Y8P3Se4S [#166], neutral Se self-interstitial, supercell size: 32 atoms, reference: pure elements
functional: DFT-r2SCAN
defect formation energy: 2.40 eV

Au3Ag2In3 [#193], Zn-on-Ag substitution, 1-in-8 replacement
functional: DFT-r2SCAN
a: 8.083 Å
unit-cell parameter c: 5.766 Å
⟨d_NN⟩ (dopant site, 14-fold coordination): 3.052 Å
relative change in mean atomic volume: -0.751 %